Computed values

## Li4Y3S5 (space group R-3m)
r2SCAN+rVV10, from the optical spectrum results
ωp,intra: 3.37 eV

## CsRbF2 (space group Fm-3m)
r2SCAN+rVV10, harmonic results
r2SCAN-calculated lowest optical vibrational frequency at Γ (minus sign for imaginary modes): 103 1/cm
highest optical phonon frequency at the Gamma point calculated with r2SCAN without LO/TO splitting: 177 1/cm
DFT (r2SCAN) frequency of the lowest-lying period-doubling lattice mode (imaginary taken as negative): -7 1/cm
ω_max (r2SCAN): 257 1/cm

## LiSrAs (space group Pnma)
hybrid DFT (HSE06) results
magnetic moment per atom: 0.0 μ_B/atom

## NaAlSiSe4 (space group I222)
r2SCAN+rVV10 results
theoretical density: 3.60 g cm⁻³
cohesive energy (E_coh): 3.86 eV atom⁻¹

## lithium orthotitanate (Li4TiO4) (space group Cmcm)
DFT (r2SCAN) results
magnetic moment per atom: 0.0 μ_B/atom

## Na2IrO3 (space group C2/m)
DFT (r2SCAN) results
remark: the magnetic order is undecided
magnetic moment per atom: 0.0 μ_B/atom

## CdHSBr (space group P63mc)
HSE06+D3 results
theoretical minimum direct energy gap: 3.75 eV
theoretical density: 4.44 g cm⁻³
decomposition energy (negative if stable): 23 meV atom⁻¹

## Cr3O5 (space group C2/c)
r2SCAN+U results
maximum atomic magnetic moment μ_max: 2.24 μ_B
spontaneous magnetization: 1.18 T
absolute value of the spin polarization at EF: 100 %
magnetic energy difference ΔE = E_other − EFM (lowest-energy other order): 15 meV per magnetic atom

## ordered In0.25Al0.75As (space group I-42m)
r2SCAN+rVV10 results
magnetic moment per atom: 0.0 μ_B/atom

## Pt3CuB (space group R3c)
a learned potential, on a structure that the potential relaxed and DFT didn't results
mean atomic volume of the structure optimised with a machine-learned potential and not with DFT: 13.13 Å³/atom
MLFF formation energy E_form of the MLFF-optimised structure without DFT re-optimisation: -0.115 eV atom⁻¹
MLP-predicted formation energy with respect to competing phases for a structure relaxed by the MLP only, without DFT: 74 meV atom⁻¹

## NaCu3Se2 (space group C2/m)
DFT (r2SCAN) results
E_f: -0.4 eV atom⁻¹

## Tl3In2Cl7 (space group P1)
optB86b-vdW results
volume: 30 Å³/atom

## chalcopyrite silver aluminium diselenide
r2SCAN+rVV10 with independent particles and r2SCAN+rVV10's gap results
high-frequency dielectric constant ε∞ in the independent-particle approximation: 6.44
polarization anisotropy of the absorption onset: 0.27 eV

## Li2PtH3 (space group Immm)
DFT (r2SCAN) results
volume: 9 Å³/atom

## AgPbCl3 (space group R3c)
r2SCAN+rVV10 results
lowest zone-centre optical mode frequency: 38 1/cm
max. Gamma-point phonon frequency (incl. LO/TO splitting): 224 1/cm
average polar-mode frequency ⟨ω⟩: 90 1/cm

## SmNi2Sb2 (space group P4/nmm)
DFT (r2SCAN) results
remark: 4f moments left out
magnetic moment per atom: 0.0 μ_B/atom

## NaRaF3 (space group P4/mbm)
r2SCAN+rVV10 results
volume: 16 Å³/atom

## ZrOs (space group Pm-3m)
DFT (r2SCAN) results
magnetic moment per atom: 0.0 μ_B/atom

## LiFeAlSi (space group F-43m)
DFT (r2SCAN) results
magnetic moment per atom: 0.0 μ_B/atom

## Ag(NH3)Br (space group P2_1/m)
the Bethe-Salpeter equation (on r2SCAN's bands) results
total oscillator strength f_tot of the first bright exciton: 0.50 per nm³
E(S1) − E(T1): 429.1 meV
S1 exciton binding energy (BSE): 0.548 eV
energy separation from S1 to the first bright excitonic state: 65 meV

## YSbSe (space group P4/nmm)
DFT (r2SCAN) results
theoretical density: 6.31 g cm⁻³
decomposition energy (negative if stable): -1 meV atom⁻¹
cohesive energy (E_coh): 4.60 eV atom⁻¹
Fermi-level density of states: 0.08 per eV per atom

## alpha-ThSi2-type lanthanum disilicide
DFT-PBEsol results
intrinsic resistivity at 300 K: 21 μΩ cm
observed: resistivity 236 μΩ cm (tetragonal)

## NaNbO3 (space group R3c)
DFT (r2SCAN) results
high-frequency relative permittivity: 4.78
lowest zone-centre optical mode frequency: 101 1/cm
max. Gamma-point phonon frequency (incl. LO/TO splitting): 916 1/cm
frequency of the softest polar mode: 101 1/cm
birefringence in the static limit: 1.34

## LiZrSiAs (space group P4/nmm)
DFT (r2SCAN) results
magnetic moment per atom: 0.0 μ_B/atom